Computed values

According to r2SCAN, AlB2-type WB2 (space group P6/mmm) has a lattice parameter a of 3.008 angstrom, a c-axis lattice parameter of 3.356 angstrom, a density ρ of 12.97 g cm⁻³, a mean nearest-neighbour distance of 1.963 angstrom and an average bond length from W to its 12 closest atoms of 2.415 angstrom. Measurements on it find a = 3.02, c = 3.05 Å (AlB2 type). Measurements on WB2 (hexagonal) find a density of 12.75 g/cm³. At the PBEsol level, a Sc_{Ca} center in perovskite TiCaO3 (space group Pnma) (1 in 8) (remark: doubtful) shows a total spin moment per cell of 0.153 μB and a maximum atom-resolved spin moment of 0.017 μB. According to PBEsol, monoclinic MoCr5V (space group P21/m) has a cell volume per atom of 12 A^3/atom. According to HSE06, trigonal NiCo5Fe6 (space group P-3m1) (remark: doubtful: it includes the strain energy of another functional's geometry) has an E_form of -0.4 eV/atom. According to r2SCAN, the (001) surface of NbVMo3 (space group Cmcm) (8.8 Å film) has a mean nearest-neighbour distance of 2.615 angstrom, a film thickness t from the outermost nuclear positions of 6.793 angstrom and a closest atom–atom distance of 2.530 angstrom. According to r2SCAN+D3(BJ), a sheet of Li2TeCl6 (space group P-31m) (2 layers) has an electron effective mass of 1.07 m0. At the r2SCAN level, orthorhombic InSc2YN4(110) (space group Imma) (6.9 Å film) shows a conduction band minimum below the vacuum level of 2.3 eV. At the PET-OMat-S (machine-learned potential) level, RuNi5 (space group Pmmn) shows a Hill-averaged shear modulus G_H of 91.02 GPa, an aggregate Young's modulus Y (VRH) of 235.5 GPa, a ν (Hill average) of 0.293, a polycrystalline P-wave velocity of 5.682 km s⁻¹, a transverse sound velocity v_t of the polycrystalline aggregate of 3.072 km s⁻¹ and a Debye temperature from elastic wave velocities of 454.6 K.